- ecandrewsite (zinc metatitanate): PET-OMat-S (machine-learned potential) elastic constant C44 25.91 GPa, Poisson's ratio (Hill average) 0.375, longitudinal speed of sound in a polycrystal 6.779 km/s, transverse speed of sound in a polycrystal 3.034 km/s, elastic Debye temperature 462.4 K